Simulation summary

According to DFT-r2SCAN, Ba2Pd6ZnIn (R-3) has a Ba 5p electron count per atom (filled states) of 6.0, a barycentre of the filled part of the Ba 5p band referenced to the Fermi energy of -13.89 eV, a Pd 4d electron count per atom (filled states) of 9.5, a barycentre of the filled part of the Pd 4d band referenced to the Fermi energy of -2.63 eV, a Zn 3d electron count per atom (filled states) of 10 and a barycentre of the filled part of the Zn 3d band referenced to the Fermi energy of -7.18 eV.
At the DFT-r2SCAN level, AlAu4LaZn2 (R-3m) shows a La 5d electron count per atom (filled states) of 2.3, a barycentre of the filled part of the La 5d band referenced to the Fermi energy of -2.38 eV, a La 4f electron count per atom (filled states) of 0.2, a barycentre of the filled part of the La 4f band referenced to the Fermi energy of -2.23 eV, an Au 5d electron count per atom (filled states) of 9.7 and a barycentre of the filled part of the Au 5d band referenced to the Fermi energy of -5.13 eV.
At the DFT-r2SCAN level, RhGa2Sn (Cmcm) shows a Rh 4d electron count per atom (filled states) of 8.4, a barycentre of the filled part of the Rh 4d band referenced to the Fermi energy of -3.09 eV, a Ga 4s electron count per atom (filled states) of 1.1, a barycentre of the filled part of the Ga 4s band referenced to the Fermi energy of -6.52 eV, a Ga 4p electron count per atom (filled states) of 2.1 and a barycentre of the filled part of the Ga 4p band referenced to the Fermi energy of -4.05 eV.
According to DFT-r2SCAN, BCaCo2Ga2 (P4/mmm) has a Co 3d electron count per atom (filled states) of 7.9, a barycentre of the filled part of the Co 3d band referenced to the Fermi energy of -1.99 eV, a Ga 4s electron count per atom (filled states) of 1.3, a barycentre of the filled part of the Ga 4s band referenced to the Fermi energy of -6.65 eV, a Ga 4p electron count per atom (filled states) of 2.5 and a barycentre of the filled part of the Ga 4p band referenced to the Fermi energy of -2.91 eV.
According to DFT-r2SCAN, AgGa7Sr2 (P-4m2) has an Ag 4d electron count per atom (filled states) of 9.7, a barycentre of the filled part of the Ag 4d band referenced to the Fermi energy of -5.24 eV, a Ga 4s electron count per atom (filled states) of 1.1, a barycentre of the filled part of the Ga 4s band referenced to the Fermi energy of -6.56 eV, a Ga 4p electron count per atom (filled states) of 2.4 and a barycentre of the filled part of the Ga 4p band referenced to the Fermi energy of -3.17 eV.
At the r2SCAN+rVV10 level, C6H12O4S (P21) shows a S 3p electron count per atom (filled states) of 4.0 and a S 3p-band center vs. VBM (occupied states) of -2.24 eV.
At the DFT-r2SCAN level, GeLa12Si5 (Immm) shows a Ge 4p electron count per atom (filled states) of 3.1, a barycentre of the filled part of the Ge 4p band referenced to the Fermi energy of -1.63 eV, a Si 3p electron count per atom (filled states) of 2.8 and a barycentre of the filled part of the Si 3p band referenced to the Fermi energy of -2.14 eV.
According to DFT-r2SCAN, PSSc4Te2 (P2/m) has a Te 5p electron count per atom (filled states) of 4.7, a barycentre of the filled part of the Te 5p band referenced to the Fermi energy of -3.89 eV, a S 3p electron count per atom (filled states) of 4.8 and a barycentre of the filled part of the S 3p band referenced to the Fermi energy of -5.53 eV.
According to DFT-r2SCAN, Mg2Co3 (C2/m) has a Co 3d electron count per atom (filled states) of 7.9 and a barycentre of the filled part of the Co 3d band referenced to the Fermi energy of -2.61 eV.
According to r2SCAN+rVV10, Au4CsP2Rb (I-4m2) has a Cs 5p electron count per atom (filled states) of 6.0, a Cs 5p-band center vs. VBM (occupied states) of -9.27 eV, a Rb 4p electron count per atom (filled states) of 6.0, a Rb 4p-band center vs. VBM (occupied states) of -12.09 eV, an Au 5d electron count per atom (filled states) of 9.7 and an Au 5d-band center vs. VBM (occupied states) of -4.02 eV.
At the DFT-r2SCAN level, Fe3NiPt4 (Pmma) shows a Fe 3d electron count per atom (filled states) of 6.5, a barycentre of the filled part of the Fe 3d band referenced to the Fermi energy of -3.44 eV, a Ni 3d electron count per atom (filled states) of 8.8, a barycentre of the filled part of the Ni 3d band referenced to the Fermi energy of -2.06 eV, a Pt 5d electron count per atom (filled states) of 9.0 and a barycentre of the filled part of the Pt 5d band referenced to the Fermi energy of -3.73 eV.
At the r2SCAN+rVV10 level, C18H16Cl2N4Pd (P-1) shows a N 2p electron count per atom (filled states) of 3.4, a N 2p-band center vs. VBM (occupied states) of -5.83 eV, a H 1s electron count per atom (filled states) of 0.7, a H 1s-band center vs. VBM (occupied states) of -6.30 eV, a Pd 4d electron count per atom (filled states) of 8.7 and a Pd 4d-band center vs. VBM (occupied states) of -1.58 eV.
According to DFT-r2SCAN, CaLa7Sc8O24 (Pm) has a La 5d electron count per atom (filled states) of 1.2, a barycentre of the filled part of the La 5d band referenced to the Fermi energy of -2.01 eV, a La 4f electron count per atom (filled states) of 0.2, a barycentre of the filled part of the La 4f band referenced to the Fermi energy of -1.11 eV, a Sc 3d electron count per atom (filled states) of 1.2 and a barycentre of the filled part of the Sc 3d band referenced to the Fermi energy of -2.01 eV.
According to DFT-r2SCAN, Ti2ZnC (P63/mmc) has a Ti 3d electron count per atom (filled states) of 2.9, a barycentre of the filled part of the Ti 3d band referenced to the Fermi energy of -2.07 eV, a Zn 3d electron count per atom (filled states) of 10, a barycentre of the filled part of the Zn 3d band referenced to the Fermi energy of -6.82 eV, a C 2p electron count per atom (filled states) of 3.4 and a barycentre of the filled part of the C 2p band referenced to the Fermi energy of -3.41 eV.
According to DFT-r2SCAN, B2O6ScSr (R-3) has a Sc 3d electron count per atom (filled states) of 1.1, a barycentre of the filled part of the Sc 3d band referenced to the Fermi energy of -3.10 eV, a B 2p electron count per atom (filled states) of 1.0, a barycentre of the filled part of the B 2p band referenced to the Fermi energy of -4.18 eV, an O 2p electron count per atom (filled states) of 4.9 and a barycentre of the filled part of the O 2p band referenced to the Fermi energy of -2.58 eV.
According to DFT-r2SCAN, Sr3MnN3 (P63/m) has a Mn 3d electron count per atom (filled states) of 5.4, a barycentre of the filled part of the Mn 3d band referenced to the Fermi energy of -3.06 eV, a N 2p electron count per atom (filled states) of 4.5 and a barycentre of the filled part of the N 2p band referenced to the Fermi energy of -3.28 eV.
According to DFT-r2SCAN, Ga2Mo5Ti (P-4m2) has a Ga 4p electron count per atom (filled states) of 2.4 and a barycentre of the filled part of the Ga 4p band referenced to the Fermi energy of -3.01 eV.
At the DFT-r2SCAN level, CaGeH2O4 (Cc) shows a H 1s electron count per atom (filled states) of 0.3 and a H 1s-band center vs. VBM (occupied states) of -5.91 eV.
According to r2SCAN+rVV10, Ag2Br6CsLa (C2/m) has a Cs 5p electron count per atom (filled states) of 6.0, a Cs 5p-band center vs. VBM (occupied states) of -7.62 eV, an Ag 4d electron count per atom (filled states) of 9.9, an Ag 4d-band center vs. VBM (occupied states) of -2.46 eV, a La 5d electron count per atom (filled states) of 1.6 and a La 4f electron count per atom (filled states) of 0.2.
According to r2SCAN+rVV10, NP2PdSr6 (P21/c) has a Pd 4d electron count per atom (filled states) of 9.8, a Pd 4d-band center vs. VBM (occupied states) of -2.92 eV, a P 3p electron count per atom (filled states) of 4.9, a P 3p-band center vs. VBM (occupied states) of -2.24 eV, a N 2p electron count per atom (filled states) of 4.8 and a N 2p-band center vs. VBM (occupied states) of -2.04 eV.
At the r2SCAN+rVV10 level, PaRb3Se6Tl2 (C2/m) shows a Rb 4p electron count per atom (filled states) of 6.0, a barycentre of the filled part of the Rb 4p band referenced to the Fermi energy of -11.05 eV, a Tl 6s electron count per atom (filled states) of 1.6, a barycentre of the filled part of the Tl 6s band referenced to the Fermi energy of -4.78 eV, a Tl 6p electron count per atom (filled states) of 1.2 and a Pa 6d electron count per atom (filled states) of 2.8.
At the r2SCAN+rVV10 level, AsLa6S5 (C2/m) shows a La 5d electron count per atom (filled states) of 2.0, a La 4f electron count per atom (filled states) of 0.2, a barycentre of the filled part of the La 4f band referenced to the Fermi energy of -2.45 eV, an As 4s electron count per atom (filled states) of 1.4, a barycentre of the filled part of the As 4s band referenced to the Fermi energy of -10.69 eV and an As 4p electron count per atom (filled states) of 3.7.
According to DFT-r2SCAN, AuBa2Sr (Cmcm) has a Ba 5p electron count per atom (filled states) of 6.0, a barycentre of the filled part of the Ba 5p band referenced to the Fermi energy of -14.57 eV, an Au 5d electron count per atom (filled states) of 9.8 and a barycentre of the filled part of the Au 5d band referenced to the Fermi energy of -4.57 eV.
At the r2SCAN+rVV10 level, NiCoMnSe3 (P21/m) shows a Ni 3d electron count per atom (filled states) of 8.8, a barycentre of the filled part of the Ni 3d band referenced to the Fermi energy of -2.28 eV, a Co 3d electron count per atom (filled states) of 7.7, a barycentre of the filled part of the Co 3d band referenced to the Fermi energy of -2.52 eV, a Mn 3d electron count per atom (filled states) of 5.5 and a barycentre of the filled part of the Mn 3d band referenced to the Fermi energy of -3.19 eV.
At the DFT-r2SCAN level, As2BaPd2Pt (I4/mmm) shows a Ba 5p electron count per atom (filled states) of 6.0, a barycentre of the filled part of the Ba 5p band referenced to the Fermi energy of -13.81 eV, a Pd 4d electron count per atom (filled states) of 9.2, a barycentre of the filled part of the Pd 4d band referenced to the Fermi energy of -3.42 eV, a Pt 5d electron count per atom (filled states) of 9.1 and a barycentre of the filled part of the Pt 5d band referenced to the Fermi energy of -3.04 eV.
According to DFT-r2SCAN, ZrRu3Al2 (P4/mmm) has a Zr 4d electron count per atom (filled states) of 2.9, a barycentre of the filled part of the Zr 4d band referenced to the Fermi energy of -2.61 eV, a Ru 4d electron count per atom (filled states) of 7.5, a barycentre of the filled part of the Ru 4d band referenced to the Fermi energy of -2.10 eV, an Al 3p electron count per atom (filled states) of 2.0 and a barycentre of the filled part of the Al 3p band referenced to the Fermi energy of -3.49 eV.
At the r2SCAN+rVV10 level, Ba8Br4P3Rh (R-3m) shows a Ba 5p electron count per atom (filled states) of 6.0, a Ba 5p-band center vs. VBM (occupied states) of -12.79 eV, a Rh 4d electron count per atom (filled states) of 9.2, a Rh 4d-band center vs. VBM (occupied states) of -0.48 eV, a P 3p electron count per atom (filled states) of 5.0 and a P 3p-band center vs. VBM (occupied states) of -0.43 eV.
At the r2SCAN+U level, ferrobustamite (CaFeO6Si2) shows a Fe 3d electron count per atom (filled states) of 6.2, a Fe 3d-band center vs. VBM (occupied states) of -3.35 eV, a Si 3p electron count per atom (filled states) of 0.9, a Si 3p-band center vs. VBM (occupied states) of -6.43 eV, an O 2p electron count per atom (filled states) of 5.2 and an O 2p-band center vs. VBM (occupied states) of -4.69 eV.
At the DFT-r2SCAN level, AgCs2F6Lu (Fm-3m) shows a Lu 4f electron count per atom (filled states) of 14, a Lu 4f-band center vs. VBM (occupied states) of -1.93 eV, a F 2p electron count per atom (filled states) of 5.7 and a F 2p-band center vs. VBM (occupied states) of -3.56 eV.
At the DFT-r2SCAN level, CCaSnY2 (P4/mmm) shows an Y 4d electron count per atom (filled states) of 2.0, a Sn 5s electron count per atom (filled states) of 1.5, a barycentre of the filled part of the Sn 5s band referenced to the Fermi energy of -7.11 eV, a Sn 5p electron count per atom (filled states) of 3.6, a barycentre of the filled part of the Sn 5p band referenced to the Fermi energy of -1.72 eV and a C 2p electron count per atom (filled states) of 3.6.
At the r2SCAN+rVV10 level, C22H8F8I4 (P-1) shows a C 2p electron count per atom (filled states) of 2.6, a C 2p-band center vs. VBM (occupied states) of -5.23 eV, a H 1s electron count per atom (filled states) of 0.7, a H 1s-band center vs. VBM (occupied states) of -5.69 eV, an I 5p electron count per atom (filled states) of 4.8 and an I 5p-band center vs. VBM (occupied states) of -1.93 eV.
At the DFT-r2SCAN level, N3Y2Zn3Zr4 (C2/c) shows an Y 4d electron count per atom (filled states) of 2.0, a barycentre of the filled part of the Y 4d band referenced to the Fermi energy of -2.18 eV, a Zr 4d electron count per atom (filled states) of 2.9, a barycentre of the filled part of the Zr 4d band referenced to the Fermi energy of -2.41 eV, a Zn 3d electron count per atom (filled states) of 9.9 and a barycentre of the filled part of the Zn 3d band referenced to the Fermi energy of -6.90 eV.